non-crystalline In–Ga–Zn oxide with [In]:[Ga]:[Zn] = 3:2:1, O atom (bonded to 1 In and 2 Ga; 2.71 Å from the defect) at an O vacancy (charge +2; the missing O was bonded to 1 In, 1 Ga and 1 Zn; nearest metals Ga at 2.1 Å, Zn at 2.1 Å, In at 2.2 Å, Ga at 3.1 Å and Ga at 3.3 Å); DFT-r2SCAN (remark: such values missed their lab check; a learned potential made the glass); C_Q(¹⁷O): 6.33 MHz; ηQ: 0.58
InAl3P4 (space group P-43m, #215), barium incorporated on the aluminum sublattice, alloy with ordered site occupancies; r²SCAN with HSE06 band edges + a polaron self-interaction correction (remark: such peaks were too low in GaN; this method missed its lab check on levels); luminescence peak if a centre of charge 0 captures an electron radiatively: 1.04 eV
InGaZnO4 (R3m) containing 1.4×10²¹ cm⁻³ of Ta_Ga defects (11.1% of Ga sites), host crystal with unmixed Ga and Zn layers at its undoped r2SCAN lattice constants, regularly spaced neutral dopants on sites with mirror symmetry only, without spin-orbit effects; LAK on r²SCAN geometries (remark: the same calculation in HSE06 missed its lab check; another form is close in energy, and other methods may prefer it); free-carrier optical mass for light polarised along c (rigid-band host, equal electron concentration): 0.957 m_0; optical effective mass normal to c of the undoped host at the same electron density in the rigid-band approximation: 0.535 m_0
a-InZnO (In:Zn = 2:1), O vacancy holding one H (charge -1; with two electrons trapped on metals); DFT-r2SCAN (remark: not checked against measurements; a learned potential made the glass; with the core hole its sign may differ; most sites may ionize in a larger cell; some sites aren't minima in HSE06; some sites include a lasting rearrangement of the glass; most sites are probably less stable than at charge +1); scatter (1σ) of the initial-state O 1s binding-energy shift among 22 sites, each averaged over the O within 4 Å of the defect, relative to the same atoms without it: 0.07 eV
the transition state of the gas-phase protolysis MoH(CH3O)Cp2 + CH3OH → Mo(CH3O)2Cp2 + H2, singlet path; ωB97X-D3(BJ); breaking molybdenum–hydrogen bond distance: 1.88 angstrom; Mayer bond index of the breaking Mo···H bond: 0.50; breaking hydrogen–oxygen bond distance: 1.25 angstrom; Mayer bond index of the breaking H···O bond: 0.38; r(Mo–O) for the bond being formed: 2.09 angstrom; Mayer bond order of the developing molybdenum–oxygen bond: 0.45
a-InGaO (In:Ga = 1:2), O atom (bonded to 2 In and 1 Ga; 3.10 Å from the defect) (the lower in coupling of 2 such) at an O vacancy holding one H (charge -1; as H on metal; the missing O was bonded to 1 In and 2 Ga; nearest metals Ga at 1.8 Å, In at 2.1 Å, Ga at 2.4 Å, In at 3.0 Å and Ga at 3.6 Å); HSE06 on r²SCAN geometries (remark: such values missed their lab check; a learned potential made the glass; it may ionize in a larger cell; metals trap two of the electrons, and in HSE06 such forms are almost never as stable as charge +1); C_Q(¹⁷O): 5.38 MHz
InCl3···SiHCl reactant complex on the gas-phase insertion pathway to In(SiHCl2)Cl2, spin multiplicity 1; ωB97X-D3(BJ); d(In–Cl) for the bond broken by the reaction: 2.46 angstrom; indium-chlorine bond order from Mayer analysis for the bond that the reaction breaks: 0.54; indium–silicon distance for the bond that the reaction forms: 3.30 angstrom; In-Si MBO (bond formed on reaction): 0.04; silicon–chlorine distance for the bond that the reaction forms: 2.33 angstrom; Si-Cl MBO (bond formed on reaction): 0.69
clean (2 × 1) Si(001) surface, band of the As-H stretch of AsH2 bonded to Si (the lower in wavenumber of 2 such; one mode per cell) at the reacting site after the step AsH3(g) → AsH2* + H* (at the two atoms of one dimer (bare Si and bare Sn)), supercell cross-section 2.4 nm²; rev-vdW-DF2 (remark: not checked against measurements; the product may have lower forms); out-of-plane IR intensity per cell: 0.4 km/mol
rutile TiO2, molybdenum incorporated on the titanium sublattice, charge 0, spin 1, about C2h symmetry, nucleus: Ti with 6 O at 1.93 to 1.98 Å, 3.58 Å from the atom with the most spin, mean of 2 alike; PBEsol on HSE06 geometries (remark: hardly checked against measurements for such a metal); ⁴⁷Ti Fermi contact term a_iso: -1.15 MHz; ⁴⁷Ti anisotropic hyperfine coupling b (A∥ = a + 2b): -0.39 MHz
bare monoclinic ZrO2(-111), C atom (bonded to H, 2 C and Co; one of 5 alike) of intact adsorbed CoCp(CO)2, coverage 0.75 per nm²; r²SCAN ΔSCF on r²SCAN+rVV10 geometries (remark: not checked against measurements); initial-state part of the C 1s shift (relative to C bonded to H, 2 C and Co in gaseous CoCp(CO)2): -0.17 eV
aqueous-phase Si–N bond cleavage by H2O, assisted by H3PO4, at the SiF2-NH linkage of the ring SiF2NH(SiH2NH)2 (cluster model of silicon nitride), 1 M etchant, 3 more waters treated explicitly, associative channel; r²SCAN-D4/SMD//B3LYP-D4 (remark: this method missed its lab check); Gibbs energy ΔG of the 2-fold H-transfer transition state TS4 referenced to the separate reactants at 25 °C: 11.8 kJ/mol; relative Gibbs energy of intermediate 4 (adduct, 25 °C, separated reactants taken as zero): -41.8 kJ/mol; Gibbs energy of the fifth transition state relative to the separated reactants (Si-O breaks and 3 H transfers, 25 °C): 30.7 kJ/mol; Gibbs free energy of the fifth intermediate (adduct) relative to the separated reactants at 25 °C: 10.1 kJ/mol; G(TS6) − G(separated reactants), H transfer, 25 °C: 10.4 kJ/mol; INT6 adduct free energy at 25 °C referenced to infinitely separated reactants: 1.7 kJ/mol
3R-MoS2, gold incorporated on the molybdenum sublattice; DFT-HSE06 (remark: spin-orbit coupling matters here, and is left out; less sure for a partly filled d or f shell; a charge may not be stable); (0/1+) donor level above the valence band: 0.01 eV; (0/1+) donor level below the conduction band: 1.29 eV; (2−/1−) double acceptor level above the valence band: 1.10 eV; (2−/1−) double acceptor level below the conduction band: 0.20 eV